- TaNbAg (space group P4/nmm, No. 129): SG4 E_form 0.12 eV per atom
- TaNb2Au6In3 (space group Cmmm): BEEF-vdW E_form -0.04 eV per atom
- MgCdZnSe3 (space group P3m1, No. 156): PBEsol+D3(BJ) E_form -0.73 eV per atom
- NaBaTi2O6 (space group P4/mmm, No. 123): hybrid DFT (HSE06) E_form -2.68 eV per atom
- Sc3Y2GaN6 (space group P3m1, No. 156): DFT (r2SCAN) E_form -1.62 eV per atom
- Ti2N2Se (space group P-3m1, No. 164): WC (remark: doubtful: it includes the strain energy of another functional's geometry) E_form -1.39 eV per atom
- kesterite Cu2CdGeS4: MS0 E_form -0.39 eV per atom
- W2HfSi2C5 (space group P3m1): PET-MAD-S 1.6 (machine-learned potential) E_form 0.17 eV per atom